Ca2SnBiO6 (calcium tin bismuth oxide) [R3] was studied in MACE-MPA-0 (machine-learned potential), where its bulk elastic modulus equals 116 GPa.
Within DFT-PBEsol, Ti2CrIr2NiIn2 [P-4m2] is found to have a bulk elastic modulus of 190 GPa.
Pb3Ge2O7 [R-3c] was studied in DFT-PBEsol, where its bulk elastic modulus equals 23 GPa.
Within DFT-PBEsol, La3Cu2O7 (lanthanum copper oxide) [I4/mmm] is found to have a bulk elastic modulus of 174 GPa.
Within DFT-r2SCAN, MgMn2SSe2 [Imm2] (remark: not the ground state) is found to have a bulk elastic modulus of 56 GPa.
Within PET-OMAD-S (machine-learned potential), SrCu2S2 (strontium copper sulfide) [I4/mmm] is found to have a bulk elastic modulus of 77 GPa.
Sr4CaHg [P4/mmm] was studied in PET-OMAD-S (machine-learned potential), where its bulk elastic modulus equals 16 GPa.
SrPdBi2O6 (strontium palladium bismuth oxide) [R3] was studied in DFT-PBEsol (remark: doubtful: the cell is unstable against strain in DFT), where its bulk elastic modulus equals 105 GPa.
Mg2SnGeP4 [I-4] was studied in DFT-r2SCAN, where its bulk elastic modulus equals 68 GPa.
CsZnIrCl6 (cesium zinc iridium chloride) [P312] was studied in DFT-PBEsol, where its bulk elastic modulus equals 21 GPa.
Within DFT-r2SCAN, AgCuZnSiTe4 [I-4] is found to have a bulk elastic modulus of 52 GPa.
Within DFT-r2SCAN, the Ag-Au-Al compound Ag2AuAl [P4/mmm] is found to have a bulk elastic modulus of 118 GPa.
In the lab, MgY (Pm-3m) shows a bulk modulus of 42 GPa (Voigt average from measured stiffnesses). Within HSE12+SOC, B2 MgY [Pm-3m] is found to have a bulk elastic modulus of 45 GPa.
IrAgS4 [P2/m] was studied in DFT-r2SCAN, where its bulk elastic modulus equals 65 GPa.
Within MACE-MPA-0 (machine-learned potential), the Sc-Pt-Cd compound ScPt2Cd [P4/mmm] (in the ScPt2Zn lattice) is found to have a bulk elastic modulus of 231 GPa.
Within EAM (force field), the Ti-Ag compound Ti2Ag3 [Cmcm] is found to have a bulk elastic modulus of 112 GPa.
Within SevenNet-l3i5 (machine-learned potential), BaSr3Ce2O6 (barium strontium cerium oxide) [C2] is found to have a bulk elastic modulus of 88 GPa.
In4AlP2As3 [R3m] was studied in MACE-MPA-0 (machine-learned potential), where its bulk elastic modulus equals 63 GPa.
Within DFT-PBEsol, Cd3Be2S3Te2 [I-4m2] is found to have a bulk elastic modulus of 60 GPa.
the Ag-Pd-Sn compound AgPdSn [F-43m] was studied in DFT (LDA), where its bulk elastic modulus equals 118 GPa.
Within DFT-r2SCAN, Nb4W5 [P-3m1] is found to have a bulk elastic modulus of 249 GPa.
Within DFT-PBEsol, Sr2SiO4 [I4/mmm] is found to have a bulk elastic modulus of 140 GPa.
ThSi2-type YSi2 was studied in PET-MAD-S 1.6 (machine-learned potential), where its bulk elastic modulus equals 84 GPa.
Within PET-MAD-S 1.6 (machine-learned potential), Cs2KPb2Cl8 (cesium potassium lead chloride) [P-1] is found to have a bulk elastic modulus of 9 GPa.